InP (No. 216), uniaxial strain ⊥ (111), zero transverse strain; DFT-PBEsol; true tensile stress at 1.2% strain: 1.47 GPa; true tensile stress at 3% strain: 3.54 GPa; true tensile stress at 6% strain: 6.61 GPa; true tensile stress at 9% strain: 9.13 GPa; true tensile stress at 12% strain: 11.0 GPa; true tensile stress at 15% strain: 11.9 GPa
Ta (No. 229), tensile loading in the [221] direction, uniaxial stress state; DFT-PBEsol (remark: past the first instability in r2SCAN); true tensile stress at 22.5% strain: 24.5 GPa; true tensile stress at 25% strain: 26.0 GPa; true tensile stress at 27.5% strain: 27.1 GPa; true tensile stress at 30% strain: 27.5 GPa; true tensile stress at 32.5% strain: 27.2 GPa; true tensile stress at 35% strain: 26.1 GPa
AlN (No. 186), ordered alloy formed by replacing 1 out of every 6 Al atoms with Ga, wurtzite phase, neutral Al₅GaN₆ cell with P31m symmetry, under uniaxial tensile stress in the [0001] direction; DFT (r2SCAN); true tensile stress at 15% strain: 41.0 GPa; true tensile stress at 16.2% strain: 40.8 GPa; true tensile stress at 17.5% strain: 29.7 GPa
Si (No. 227), tensile loading in the [110] direction, uniaxial stress state; DFT-PBEsol; true tensile stress at 1% strain: 1.54 GPa; true tensile stress at 2.5% strain: 3.74 GPa; true tensile stress at 5% strain: 7.07 GPa; true tensile stress at 7.5% strain: 9.88 GPa; true tensile stress at 10% strain: 12.2 GPa; true tensile stress at 12.5% strain: 14.1 GPa
Cu (No. 225), tensile loading in the [210] direction, uniaxial stress state; RPBE; true tensile stress at 10% strain: 4.36 GPa
W (No. 229), uniaxial strain ⊥ (111), zero transverse strain; DFT (r2SCAN); true tensile stress at 1.2% strain: 6.12 GPa; true tensile stress at 3% strain: 14.0 GPa; true tensile stress at 6% strain: 24.6 GPa; true tensile stress at 9% strain: 32.9 GPa; true tensile stress at 12% strain: 38.6 GPa; true tensile stress at 15% strain: 43.0 GPa
GaN (No. 186), wurtzite, uniaxial tension along [21̄1̄0], all other stress components relaxed; DFT (r2SCAN); true tensile stress at 1% strain: 2.92 GPa; true tensile stress at 2.5% strain: 7.15 GPa; true tensile stress at 5% strain: 13.7 GPa; true tensile stress at 7.5% strain: 19.4 GPa; true tensile stress at 10% strain: 24.4 GPa; true tensile stress at 12.5% strain: 28.7 GPa
C (No. 227), uniaxial strain ⊥ (111), zero transverse strain; RPBE; true tensile stress at 13.5% strain: 78.0 GPa; true tensile stress at 14.2% strain: 76.8 GPa; true tensile stress at 15% strain: 68.8 GPa
GaAs (No. 216), tensile loading in the [210] direction, uniaxial stress state; DFT (r2SCAN); true tensile stress at 15% strain: 12.4 GPa; true tensile stress at 17.5% strain: 13.4 GPa; true tensile stress at 20% strain: 14.1 GPa; true tensile stress at 22.5% strain: 14.5 GPa; true tensile stress at 25% strain: 14.6 GPa; true tensile stress at 27.5% strain: 14.6 GPa
SiO₂ (No. 152), α-quartz structure, uniaxial tension along [0001], all other stress components relaxed; RPBE; true tensile stress at 27.5% strain: 41.6 GPa; true tensile stress at 30% strain: 46.4 GPa; true tensile stress at 32.5% strain: 51.2 GPa; true tensile stress at 35% strain: 55.8 GPa; true tensile stress at 37.5% strain: 60.3 GPa; true tensile stress at 40% strain: 64.4 GPa
TiN (No. 225), tensile loading in the [111] direction, uniaxial stress state; DFT (r2SCAN) (remark: past the first instability in r2SCAN); true tensile stress at 17.5% strain: 69.2 GPa; true tensile stress at 20% strain: 76.8 GPa; true tensile stress at 22.5% strain: 83.7 GPa; true tensile stress at 25% strain: 89.9 GPa; true tensile stress at 27.5% strain: 95.4 GPa; true tensile stress at 30% strain: 100.2 GPa
Mo (Im-3m), in tension along [110], other stresses relaxed; DFT (r2SCAN); true tensile stress at 15% strain: 33.0 GPa; true tensile stress at 17.5% strain: 36.6 GPa; true tensile stress at 20% strain: 39.3 GPa